First-principles data

- Si2GeSn (#24), neutral Si_Ge, 32-atom cell: revPBE0 calculated largest gap near E_F 1.461 eV, calculated highest occupied to lowest unoccupied eigenvalue gap 1.461 eV
- V2CrGaO6 (R3), Pb substituting for V (site 1 of 2), 1 in 8: DFT-HSE06 (remark: doubtful) calculated largest gap near E_F 1.339 eV
- Na2MgAlF7 (Imma): PBE0-1/3 calculated largest gap near E_F 10.87 eV, calculated highest occupied to lowest unoccupied eigenvalue gap 10.87 eV
- Ba2GeSe4 (#11): DFT-HSE06 calculated largest gap near E_F 2.428 eV, calculated highest occupied to lowest unoccupied eigenvalue gap 2.428 eV
- In4GaP5 (#82): DFT-HSE06 calculated largest gap near E_F 1.578 eV, calculated highest occupied to lowest unoccupied eigenvalue gap 1.578 eV; vs experiment: Ga0.2In0.8P (alloy, F-43m): band gap = 1.54 eV (single crystal, 300 K, direct, absorption)
- BiTe2Br4 (P-1), Se substituting for Te (site 2 of 2), 1 in 8: rVV10 calculated largest gap near E_F 0.754 eV, calculated highest occupied to lowest unoccupied eigenvalue gap 0.754 eV
- Ga2Al2AsSb3 (#8), P_Sb (site 4 of 6), 1 in 18: HISS+SOC calculated largest gap near E_F 0.433 eV, calculated highest occupied to lowest unoccupied eigenvalue gap 0.433 eV
- Cd6HgS5Se2 (#160), neutral Va_S (site 4 of 5), 42-atom cell: revPBE0 calculated largest gap near E_F 1.916 eV, calculated highest occupied to lowest unoccupied eigenvalue gap 1.916 eV
- Mg3Cd3Se2Te4 (#156), In_Mg (site 2 of 3), 1 in 9: AK13 calculated largest gap near E_F 1.776 eV, calculated highest occupied to lowest unoccupied eigenvalue gap 0.000 eV
- Cd5B3O9F (#8), neutral Va_B (site 2 of 2), 36-atom cell: DFT (LDA) calculated largest gap near E_F 0.689 eV, calculated highest occupied to lowest unoccupied eigenvalue gap 0.197 eV
- tetragonal KH4F5 (I4_1/a, no. 88), Rb atom occupying a K lattice site, sublattice concentration 1/4: DFT-HSE06 calculated largest gap near E_F 9.756 eV, calculated highest occupied to lowest unoccupied eigenvalue gap 9.756 eV
- HfTi5N4O6 (#8), Ge_Ti (site 2 of 5), 1 in 15: GW (G₀W₀@r2SCAN) calculated largest gap near E_F 3.078 eV, calculated highest occupied to lowest unoccupied eigenvalue gap 3.078 eV